DFT results

diamond (C), Ti$_{C}$, charge -1, spin 1/2, about D2d symmetry, nucleus: C with 4 C at 1.54 to 1.56 Å, 2.96 Å from the atom with the most spin, mean of 4 alike
functional: r2SCAN on HSE06 geometries
remark: in a test radical the isotropic part was over 25% off the all-electron value
isotropic ¹³C hyperfine coupling a: -2.10 MHz
axial ¹³C hyperfine coupling b (A∥ = a + 2b): 0.52 MHz

Si(100)-(2×1), with one H on each dimer atom, (cyclopentadienyl)tris(dimethylamido)hafnium adsorbed, 1.18 nm² cell, gas at 10 Pa
functional: transition-state theory on optB88-vdW//r2SCAN+rVV10
remark: not checked against measurements
log10 of the equilibrium fractional coverage by the intact molecule, ignoring reactions (250 °C): -7.5

aqueous equilibrium [Sc(H2O)7]³⁺ + Cl⁻ ⇌ [ScCl(H2O)7]²⁺
functional: LC-ωPBE-D3(BJ)/SMD//B3LYP-D4 with no outer waters
remark: the same calculation in ωB97M-V/SMD missed its lab check; the method's mean absolute error on like measurements is 8.8 log units
log10 of the binding constant at 25 °C: 5.9

monoclinic HfO$_2$, Au$_{Hf}$, net magnetization 1 μB (q = -4), 0 μB (q = -5)
functional: r2SCAN
remark: it has rearranged away from the named sites; one charge is never the lowest (negative U); an unsure charge correction; such values missed their lab check
relaxation energy (charge -4, from the geometry of charge -5): 1.10 eV
Huang Rhys factor (charge -4, from the geometry of charge -5): 50
effective phonon energy (charge -4, along the -4/-5 configuration coordinate): 18 meV
relaxation energy (charge -5, from the geometry of charge -4): 1.36 eV
Huang Rhys factor (charge -5, from the geometry of charge -4): 54
effective phonon energy (charge -5, along the -4/-5 configuration coordinate): 21 meV

gaseous Ir(CO)(PH3), name: carbonyl(phosphine)iridium
functional: ωB97X-D3(BJ)
Ir-C distance: 1.883 Å
Ir-P distance: 2.299 Å
C-Ir-P angle: 178 degrees

the intermediate in the aqueous cleavage of the Si-H bond of Si(SiH3)(CH3)(OH)-H (a cluster model of silicon with carbon) by HF, 3 further explicit waters, etchant at 1 mol/L, associative path; at this point: adduct
functional: ωB97M-V/SMD//B3LYP-D4
Si-H Wiberg bond order (bond to the leaving group): 0.89
intrinsic atomic orbital charge on the central Si: 1.10 e
intrinsic atomic orbital charge on the leaving H: -0.20 e
Si-F Wiberg bond order (new bond): 0.32

Ag grown pseudomorphically on Ir(111)
functional: PBEsol
remark: the same calculation in r2SCAN+rVV10 missed its lab check on wetting
energy per atom to add monolayer 1 from the unstrained bulk metal (negative if it wets): -0.24 eV
energy per atom to add monolayer 2 from the unstrained bulk metal: 0.02 eV
energy per atom to add monolayer 3 from the unstrained bulk metal: 0.07 eV
change in surface energy from the first monolayer, against the bulk metal: -0.59 J/m²
binding energy per atom of the first monolayer against free atoms (positive if bound): 3.32 eV
energy per atom to bury the first monolayer under the substrate's top layer: 0.94 eV

gaseous SiI3CH3, 10 Pa in N$_2$ carrier gas at 100 Pa
functional: unimolecular rate theory on ωB97M(2)//PBE0-D3(BJ)
remark: the same calculation in ωB97M-V missed its lab check on main-group rates
log10 of an upper bound on the total one-step unimolecular decomposition rate in s⁻¹ (100 °C): -24.4
log10 of an upper bound on the total one-step unimolecular decomposition rate in s⁻¹ (200 °C): -15.5
log10 of an upper bound on the total one-step unimolecular decomposition rate in s⁻¹ (300 °C): -9.8
log10 of an upper bound on the total one-step unimolecular decomposition rate in s⁻¹ (400 °C): -5.8
temperature at which an upper bound on the total one-step unimolecular decomposition rate reaches 0.01 s⁻¹: 545 °C

4H-SiC, (O$_{i}$ + Cl$_{C}$) complex, 4H polytype, charge state -1, point group Cs
functional: PBEsol at r2SCAN's lattice
remark: further local modes may be missing
mean distance from O to 2 Si neighbours (for the defect's O): 1.709 Å

AlN(0001), with NH2 on three in four of the top Al atoms and NH3 on the rest, RuO4 adsorbed, 1.00 nm² cell, gas at 10 Pa
functional: transition-state theory on rev-vdW-DF2//r2SCAN+rVV10
remark: not checked against measurements; the polar slab has an unscreened field
log10 of the equilibrium fractional coverage by the intact molecule, ignoring reactions (250 °C): -8.1

interstitial F atom in the subsurface layers of the Al/Ir-terminated IrAl(110) slab, F: 2.0 at./nm², strongest-binding site 2.15–4.3 Å deep
functional: BEEF-vdW on rescaled rev-vdW-DF2 geometries
remark: the same calculation in rev-vdW-DF2 missed its lab check on pure metals
absorption energy (F taken from gaseous HF minus ½ H2, negative if exothermic): 4.69 eV

the gas-phase dissociation Sc(NH2) → Sc + NH2
functional: PBE0-D3(BJ)//ωB97X-D3(BJ)
remark: not checked against measurements
bond dissociation energy at 0 K: 3.64 eV

fcc-Rh Σ9 ATGB with boundary planes (5 5 11) and (1 1 13) and rotation axis [1$\bar{1}$0]
functional: r2SCAN
remark: this method missed its lab check; may depend on the cell's size
grain boundary energy: 1.195 J/m²
excess volume per area: 0.16 Å

GeH$_4$ adsorbed on a bare MgO(100) slab, molecularly adsorbed at 0.71 per nm²
functional: rev-vdW-DF2//r2SCAN+rVV10
remark: not checked against measurements
adsorption energy (negative if bound): -0.22 eV

dissociation of adsorbed H$_2$O into OH* and H* on Si-terminated CoSi$_2$(111)
functional: optB88-vdW//rev-vdW-DF2
remark: not checked against measurements
reaction energy (each species adsorbed separately): -0.75 eV

W (#229), Au substituting for W at the unstable stacking fault for 1/2[1$\bar{1}$1] slip on (110)
functional: r2SCAN
Bader charge of Au (on the site nearest the fault plane): -1.06 e
distance from Au to its nearest atom (on the site nearest the fault plane): 2.774 Å
Bader charge of Au (far from the fault): -1.07 e
distance from Au to its nearest atom (far from the fault): 2.79 Å
relaxation volume (far from the fault): 1.5 Å³